First-principles data

a single Mo adatom on Mo(110) with Ge in a quarter of its top layer by transition-state theory on RPBE with r2SCAN+rVV10's prefactor (remark: not checked against measurements; the added element's arrangement is assumed) => surface-diffusion hop rate per path, lowest-barrier direction, 25 °C 0.0079 s⁻¹, surface-diffusion hop rate per path, lowest-barrier direction, 100 °C 6.1 s⁻¹, surface-diffusion hop rate per path, lowest-barrier direction, 250 °C 12000 s⁻¹, surface-diffusion hop rate per path, lowest-barrier direction, 400 °C 790000 s⁻¹
dissociative attachment of a free electron to SbO₂Cl (gas phase, products SbO₂⁻ and Cl) by ωB97M-V//ωB97X-D3(BJ) (remark: not checked against measurements) => thermodynamic threshold energy at 0 K -1.04 eV
elementary step CH₃CHCH₂* + * → CH₂CHCH₂* + H* on θ-CuAl₂(001) with Al termination by r2SCAN+rVV10//rev-vdW-DF2 (remark: not checked against measurements) => energy change of the surface reaction, each species adsorbed on its own 0.37 eV
the gas-phase ion-pair formation e⁻ + Fe(OH)2 → Fe(OH)⁺ + OH⁻ + e⁻ by ωB97M-V//ωB97X-D3(BJ) (remark: not checked against measurements) => thermodynamic threshold energy at 0 K 10.40 eV
Tl₃Ca₇N₂ (Cmmm, No. 65), r2SCAN-relaxed structure, c < a < b by PBEsol + Boltzmann transport with a constant relaxation time (remark: the same calculation in r2SCAN missed its lab check on Hall coefficients for a constant mean free path; a component's sign depends on the scattering that is assumed; may not be converged; so anisotropic that a polycrystal's value can lie far from the mean) => low-field Hall coefficient R_0 for H ∥ a at T = 295 K 1.64 ×10⁻¹⁰ m³/C, 295 K ordinary Hall coeff. (low field, B along b, − for electrons, + for holes) 2.02 ×10⁻¹⁰ m³/C, R_H (ordinary, B → 0, B ∥ c, T = 295 K, negative if electron-like) 13.9 ×10⁻¹⁰ m³/C, directional mean of the ordinary Hall coefficient for ω_cτ ≪ 1 at 295 K (R_H < 0 for electrons) 5.86 ×10⁻¹⁰ m³/C
NbC (Fm-3m), Cu migration by the vacancy mechanism, on C's site, paired with a vacancy of C by PBEsol on r2SCAN geometries (remark: not checked against measurements; the ideal crystal is unstable in this method) => solute–vacancy binding enthalpy at 0 K (positive when the pair is bound) -0.05 eV
ZrSiO₄ glass, one He atom, most stable location in one simulation box, center-to-nearest-atom distance in undisturbed glass: 2.78 Å, shortest contact: He···O 2.79 Å by r2SCAN on r2SCAN+rVV10 geometries (remark: not checked against measurements; a learned potential made the glass) => dissolution energy (referenced to the free gas, negative if favorable) 0.01 eV
the gas-phase dissociation TaF5(py) → TaF4(py) + F, py: pyridine by r2SCAN-D4//ωB97X-D3(BJ) (remark: not checked against measurements) => bond dissociation energy (BDE) at 0 K 6.37 eV
Pt transport along the Σ9 (221) symmetric [11̄0]-tilt grain boundary in face-centered cubic Cu by RPBE (remark: the same calculation in r2SCAN missed its lab check; may depend on the cell's width) => Pt interstitial(cy) migration barrier along [114̄] 0.84 eV
polar Pca2₁ phase of ZrO₂ with 3.12 cat.% Ge, fully relaxed, single Zr₃₁GeO₆₄ SQS by DFT (PBEsol) (remark: not checked against measurements) => one third of the trace of the optical dielectric tensor 5.50
amorphous indium gallium oxide with an atomic In:Ga ratio of 1:2, O atom (of those within 4 Å) whose 1s level changes most at an O vacancy (charge +2) by r2SCAN ΔSCF (remark: not checked against measurements; a learned potential made the glass; some sites include a lasting rearrangement of the glass) => 1σ spread of the O 1s core-level binding-energy shift over 8 sites 0.51 eV
dissociative ionization of gaseous OsOCl₄ into OsCl₄ + O⁺ + 2 e⁻ by electron impact by PBE0-D3(BJ)//ωB97X-D3(BJ) (remark: not checked against measurements; a ground state's spin is unsure) => thermodynamic threshold energy at 0 K 18.32 eV
gaseous ScCl2(OMe) by PBE0-D3(BJ) => permanent electric dipole moment 3.37 D, energy of the highest occupied molecular orbital -8.58 eV, calculated E_gap (HOMO-LUMO) 6.09 eV, ZPE 115.1 kJ/mol, S⦵(298 K) 392 J/(mol K), harmonic wavenumber of the strongest infrared band 1220 1/cm
α-cristobalite SiO2(101) with 4.9 OCH3 per nm², reaction SiMe3(NMe2) → SiMe3* + NMe2* (opening one of the surface's Si-O bonds; SiMe3(NMe2) = (dimethylamino)trimethylsilane), 1.63 nm² cell, gas at 10 Pa by transition-state theory on HSE06-D3(BJ)//r2SCAN+rVV10 (remark: r2SCAN+rVV10 missed its lab check on sticking probabilities; a lower path may exist; a lower, reacted state exists; with estimated vibrations) => base-10 logarithm of the unimolecular rate constant from the adsorbed state in s⁻¹ at 250 °C -23.3
(0001) face of beta-Si₃N₄ bearing 6.0 NH₂ and 6.0 NH species per square nanometre, surface N atom (bonded to H and Si, and to Si of the adsorbate; accepting an H bond from N, donating an H bond to N; level with the adsorbate-free surface's top heavy atom) beside the adsorbed product of the step N-H* + SiMe3Cl → N-SiMe3* + HCl, adsorbate coverage of 0.67 per nm² by PBEsol ΔSCF on r2SCAN+rVV10 geometries (remark: its lab check passed, but had no case like this; the product may have lower forms) => N 1s core-level binding energy (CLBE, from the surface's pre-adsorption vacuum level, aligned to one measured peak) 401.13 eV, N 1s chemical shift referenced to the substrate's own N 1s line 0.58 eV
rhombohedral BaTiO3 (R3m), interstitial Ar by DFT (r2SCAN) => minimum Ar–Ti interatomic distance in charge state +4 2.35 Å
gas-phase reaction TiCp(NMe2)3 → TiCp(NMe2)2 + NMe2 by a collision-limit estimate on PBE0-D3(BJ) (remark: not checked against measurements) => log10(k∞,max/s⁻¹) at 200 °C -7.9, log10(k∞,max/s⁻¹) at 300 °C -3.1, log10(k∞,max/s⁻¹) at 400 °C 0.3
amorphous phase of InGaZnO₄ (270 K/ps quench), O atom (bonded to 3 In and 1 Zn; 2.94 Å from the defect) at an O vacancy holding one H (charge -1; as H on metal; the missing O was bonded to 2 In and 2 Zn; nearest metals Zn at 1.9 Å, In at 2.0 Å, In at 2.5 Å, Zn at 2.8 Å and In at 3.5 Å) by DFT (r2SCAN) (remark: such values missed their lab check; a learned potential made the glass; metals trap two of the electrons, and in HSE06 such forms are almost never as stable as charge +1; includes a lasting rearrangement of the glass) => ¹⁷O quadrupolar coupling constant C_Q -1.21 MHz, electric-field-gradient (EFG) asymmetry η 0.67
cyclic CH₂CH₂CH₂CH₂CH₂ adsorbed on the Rh(111) surface by RPBE//rev-vdW-DF2 (remark: the same calculation in rev-vdW-DF2 missed its lab check) => adsorption energy (negative values indicate binding) 0.34 eV, E_f (vs. CH₄(g), H₂(g)) 4.44 eV
amorphous Ga-Zn oxide (Ga:Zn = 1:2), O atom (of a hydroxyl; neighbours Zn at 2.02 Å (which has 4 O), Zn at 2.05 Å (5 O); H at 0.971 Å; 0.97 Å from the defect) at an O vacancy holding two H (charge +2; as one H on metal and a hydroxyl; the missing O was bonded to 1 Ga and 3 Zn; nearest metals Ga at 1.9 Å, Zn at 1.9 Å, Zn at 2.1 Å, Zn at 2.8 Å and Zn at 3.3 Å) by HSE06 on r2SCAN geometries (remark: such values missed their lab check; a learned potential made the glass) => ¹⁷O quadrupolar coupling constant C_Q -6.42 MHz, electric-field-gradient (EFG) asymmetry η 0.23
gaseous GeCl2(PMe3)⁻, doublet, anion of: dichloro(trimethylphosphine)germanium by ωB97X-D3(BJ) => Hirshfeld charge of the germanium atom -0.10 e, Hirshfeld q_min(Cl) -0.53 e, most positive Cl net atomic charge by Hirshfeld partitioning -0.45 e, Hirshfeld charge on the trimethylphosphine ligand 0.08 e, Hirshfeld N_α − N_β for the Ge atom 0.76, minimum Hirshfeld spin population on any Cl atom 0.03
adsorbed CH₃CHOH on Ir(111) with preadsorbed F at 11.6 atoms/nm², lateral cell area: 1.03 nm² by rev-vdW-DF2 (remark: this method missed its lab check on clean surfaces) => E_f [CH₄(g)/H₂O(g)/H₂(g) reference] -0.10 eV, shift in adsorption energy vs. the clean surface (positive if weaker) -1.24 eV
GaPt₃ (I4/mcm, No. 140), r2SCAN-optimized geometry by HSE06 + Boltzmann transport with a constant mean free path (remark: not checked against measurements; the lattice has imaginary phonons at 295 K in one or more functionals) => Δρ_⊥/ρ_0 (orbital, averaged over three axes, Bλ = 100 T·nm) 1.4 %, Δρ_⊥/ρ_0 (orbital, averaged over three axes, Bλ = 1000 T·nm) 31 %, orbital contribution to the longitudinal magnetoresistance at Bλ = 100 T nm, averaged over x, y and z 0.83 %, orbital contribution to the longitudinal magnetoresistance at Bλ = 1000 T nm, averaged over x, y and z 18 %
clean TiN(100) surface, surface Ti atom (bonded to 5 N, and to O of the adsorbate; 0.1 Å below the adsorbate-free surface's top heavy atom) beside intact adsorbed iPrOH, adsorbate coverage of 0.86 per nm² by PBEsol ΔSCF on r2SCAN+rVV10 geometries (remark: its lab check passed, but had no case like this; its calibration, in a metal, may not carry over) => Ti 2p3/2 binding energy (referenced to the Fermi level, calibrated to one measured line) 454.89 eV